First-principles data

## m-ZrO$_2$, Sc replacing Zr (Sc$_{Zr}$), charge 0, spin 1/2, about C1 symmetry, nucleus: Zr with 7 O at 2.04 to 2.24 Å, 2.17 Å from the atom with the most spin
r2SCAN on HSE06 geometries results
remark: a lower, rearranged state exists; the isotropic part is numerically unsure by about 3 MHz; the isotropic part lacks core polarization; in a test radical the isotropic part was over 25% off the all-electron value
isotropic ⁹¹Zr HFCC: 10.1 MHz

## monoclinic HfO2 in P21/c, Nb on Hf's site next to interstitial H, charge +1, spin 1/2, about C1 symmetry, nucleus: O with 1 Nb at 2.09 Å and 3 Hf at 2.15 to 2.25 Å, 2.09 Å from the atom with the most spin
PBEsol on HSE06 geometries results
isotropic hyperfine parameter a for ¹⁷O: 0.91 MHz
anisotropic part b of the ¹⁷O hyperfine interaction (A∥ = a$_{iso}$ + 2b): -6.77 MHz
eQV_zz/h at the ¹⁷O nucleus: -1.29 MHz
spin density integrated over the atom's Voronoi cell: 0.055 electrons

## a free-standing (111) film of 6 cation layers cut from monoclinic (P21/c) HfO2, bare, doped with 1 Si for Hf per 49 Å² cell, dopants in the second cation layer
LDA on r2SCAN+rVV10 geometries results
remark: not checked against measurements
ΔE$_{sol}$ (reactant α-cristobalite, product m-HfO$_2$): 1.342 eV per Si
doping-induced shift of the dopant-side vacuum level relative to the far-side vacuum level: -0.04 eV

## Re in No. 194, suspended 0.65 nm diameter [0001]-oriented nanowire, temperature 300 K, axial current flow, 10 atoms in the 1D unit cell
PBEsol + non-self-consistent spin-orbit coupling on rescaled r2SCAN geometries results
remark: not checked against measurements
ballistic conductance G$_b$ with E$_F$ shifted by -0.2 eV: 4.37 G₀
ballistic conductance G$_b$ with E$_F$ shifted by -0.1 eV: 5.74 G₀
ballistic conductance G$_b$ with E$_F$ shifted by +0.1 eV: 6.10 G₀
ballistic conductance G$_b$ with E$_F$ shifted by +0.2 eV: 5.93 G₀

## rutile GeO$_2$, Zn replacing Ge (Zn$_{Ge}$), charge 0, spin 1, about Cs symmetry, nucleus: O with 2 Ge at 1.82 to 1.87 Å and 1 Zn at 1.94 Å, 2.52 Å from the atom with the most spin
HSE results
smallest-magnitude principal value of the ¹⁷O hyperfine tensor: -2.68 MHz
principal component of A(¹⁷O) with the second-largest magnitude: -3.72 MHz
largest-magnitude principal value of the ¹⁷O hyperfine tensor: -38.8 MHz
core-polarization contribution to the ¹⁷O isotropic hyperfine coupling constant: 10.3 MHz

## amorphous In-Ga mixed oxide with a molar In-to-Ga ratio of 1:5, Ga atom (neighbours O at 1.85, 1.85, 1.85 and 1.90 Å; nearest metal In at 2.95 Å; 2.27 Å from the defect) at an O vacancy with one H 3.9 Å away (charge 0; as H on metal; the missing O was bonded to 1 In and 2 Ga; the metals nearest to the vacant site are Ga at 1.8 Å, In at 1.8 Å, Ga at 2.3 Å, In at 3.3 Å and Ga at 3.5 Å)
r²SCAN results
remark: not checked against measurements; a learned potential made the glass; this method's Ga and In couplings were 30 to 70% too small in two measured radicals; the isotropic part lacks core polarization; this form is never the stable one in HSE06
⁶⁹Ga Fermi-contact hyperfine constant: -27.3 MHz
smallest-magnitude principal value of the ⁶⁹Ga hyperfine tensor: -23.1 MHz
gallium-69 principal hyperfine parameter A of intermediate magnitude: -29.1 MHz
largest-magnitude principal value of the ⁶⁹Ga hyperfine tensor: -29.7 MHz

## SiO$_2$(101) (α-cristobalite, single SiOH: 4.9 nm⁻²), O atom (in C4H10GaO3; bonded to C and O) of the adsorbed product of the step O-GaEt2* + O3 → O-GaEt(CH2CH2-OOOH)* (earlier: GaEt3 binds at O-H and loses Et as C2H6), adsorbed at an areal density of 0.61/nm²
HSE06 ΔSCF on r2SCAN+rVV10 geometries results
remark: its lab check passed, but had no case like this; the product may have lower forms; less sure, as electrons probably drifted into a level that the hole pulls down
O 1s binding energy (referenced to the vacuum level of the adsorbate-free surface, calibrated to one measured line): 538.97 eV
O 1s CLS relative to the substrate component: 1.02 eV

## gaseous SiH2(OSiH3), name: dihydrido(siloxo)silicon
binary-encounter-Bethe (BEB) theory on Hartree-Fock orbitals with an ωB97M-V threshold results
remark: this method missed its lab check
maximum total electron ionization cross section σ$_{max}$: 9.11 Å²